Formula & Space group & System & Theory & Remark & Result \\
\hline
MgYCu4 & F-43m & - & WC & - & mean density of states in a window of roughly ±0.2 eV centred on E$_F$ 0.452 states/eV per atom \\
HfNb2N & P4/nmm & - & PBEsol & - & mean density of states in a window of roughly ±0.2 eV centred on E$_F$ 0.779 states/eV per atom; G$_{Hill}$ 65.72 GPa; polycrystalline Young's modulus (Hill) 178.6 GPa; elastic constant C$_{11}$ 291.9 GPa; elastic constant C$_{12}$ 169.9 GPa; elastic constant C$_{13}$ 161.2 GPa \\
RhSi & P21/c & - & r2SCAN+SOC & - & mean density of states in a window of roughly ±0.2 eV centred on E$_F$ 0.089 states/eV per atom \\
Ta2CrMn2Re & C2/m & - & r2SCAN+rVV10 & doubtful & mean density of states in a window of roughly ±0.2 eV centred on E$_F$ 0.778 states/eV per atom; spin polarization P close to the Fermi level 27.56 %; largest atomic spin magnetic moment 2.523 μ_B \\
LaRu3B2 & P6/mmm & - & LDA & - & mean density of states in a window of roughly ±0.2 eV centred on E$_F$ 0.678 states/eV per atom \\
Hf$_3$NbAl$_2$ & P$\bar{3}$m1, trigonal & - & SCAN & - & mean density of states in a window of roughly ±0.2 eV centred on E$_F$ 0.839 states/eV per atom \\
TaCu2 & I4/mmm & - & rSCAN & - & mean density of states in a window of roughly ±0.2 eV centred on E$_F$ 0.777 states/eV per atom; mean Fermi velocity ⟨v$_F$⟩ 5.483 10⁵ m/s \\
LaNi$_2$Al$_3$ & P6/mmm, hexagonal & - & r²SCAN & - & mean density of states in a window of roughly ±0.2 eV centred on E$_F$ 0.636 states/eV per atom \\
LaZnAl & Imma, orthorhombic & - & PBEsol & - & mean density of states in a window of roughly ±0.2 eV centred on E$_F$ 0.586 states/eV per atom; isotropically averaged Drude plasma energy 4.681 eV; orientationally averaged ρλ figure of merit 13.24 10⁻¹⁶ Ω m² \\
Pd2B & C2/m & on the lattice of Ni2B & r²SCAN & - & mean density of states in a window of roughly ±0.2 eV centred on E$_F$ 0.216 states/eV per atom \\
Mg$_2$YAu$_2$ & I4/mmm, tetragonal & - & WC & - & mean density of states in a window of roughly ±0.2 eV centred on E$_F$ 0.532 states/eV per atom \\
NbTiSi & P$\bar{6}$2m, hexagonal & - & r²SCAN & - & mean density of states in a window of roughly ±0.2 eV centred on E$_F$ 0.751 states/eV per atom \\
ZrTiGe & P$\bar{6}$2m, hexagonal & - & HSE06 & - & mean density of states in a window of roughly ±0.2 eV centred on E$_F$ 0.428 states/eV per atom \\
ZrVAg & P4/nmm, tetragonal & - & WC & - & mean density of states in a window of roughly ±0.2 eV centred on E$_F$ 0.876 states/eV per atom \\
AgCu$_2$Sn & I$\bar{4}$m2, tetragonal & on the lattice of AgCu2Al & OFR2 & - & mean density of states in a window of roughly ±0.2 eV centred on E$_F$ 0.239 states/eV per atom; mean Fermi velocity ⟨v$_F$⟩ 10.53 10⁵ m/s \\
HfZrCSe & R3m & - & WC & - & mean density of states in a window of roughly ±0.2 eV centred on E$_F$ 0.112 states/eV per atom \\
CuAg & Fd$\bar{3}$m, cubic & on the lattice of PdAg & PBEsol+SOC & doubtful & mean density of states in a window of roughly ±0.2 eV centred on E$_F$ 0.333 states/eV per atom \\
ordered Zr$_{0.5}$Ti$_{0.5}$C & P4/mmm, tetragonal & - & PBEsol & - & mean density of states in a window of roughly ±0.2 eV centred on E$_F$ 0.161 states/eV per atom; mean Fermi velocity ⟨v$_F$⟩ 4.989 10⁵ m/s; isotropically averaged Drude plasma energy 3.334 eV; basal-plane Drude plasma energy ħω_p 3.304 eV; c-axis Drude plasma frequency 3.394 eV; orientationally averaged ρλ figure of merit 26.36 10⁻¹⁶ Ω m² \\
TaIr$_2$Ni & P4/mmm, tetragonal & - & HSE12s & - & mean density of states in a window of roughly ±0.2 eV centred on E$_F$ 0.642 states/eV per atom; mean Fermi velocity ⟨v$_F$⟩ 3.461 10⁵ m/s \\
Zr$_3$Ti$_3$CoSe$_2$ & P$\bar{6}$2m, hexagonal & - & HSE06 & - & mean density of states in a window of roughly ±0.2 eV centred on E$_F$ 0.433 states/eV per atom \\
TaSnSe$_2$ & P$\bar{6}$m2, hexagonal & -2.25% uniaxial strain along [1-100] & HSE06 & - & mean density of states in a window of roughly ±0.2 eV centred on E$_F$ 0.301 states/eV per atom; mean Fermi velocity ⟨v$_F$⟩ 5.734 10⁵ m/s; energy relative to the unstrained structure 5.466 meV atom⁻¹; axial stress under uniaxial loading (tensile positive) -3.356 GPa \\
ordered Ba$_{0.5}$Ca$_{0.5}$ & P4/mmm, tetragonal & - & r²SCAN & - & mean density of states in a window of roughly ±0.2 eV centred on E$_F$ 1.696 states/eV per atom; mean Fermi velocity ⟨v$_F$⟩ 2.409 10⁵ m/s; isotropically averaged Drude plasma energy 2.393 eV; basal-plane Drude plasma energy ħω_p 2.386 eV; c-axis Drude plasma frequency 2.406 eV; orientationally averaged ρλ figure of merit 24.76 10⁻¹⁶ Ω m² \\
Pd$_2$Au$_2$Zn & I4/mmm, tetragonal & - & optB88-vdW & - & mean density of states in a window of roughly ±0.2 eV centred on E$_F$ 0.269 states/eV per atom \\
TiMoGe$_2$ & Imm2, orthorhombic & - & BEEF-vdW & - & mean density of states in a window of roughly ±0.2 eV centred on E$_F$ 0.743 states/eV per atom; mean Fermi velocity ⟨v$_F$⟩ 3.691 10⁵ m/s \\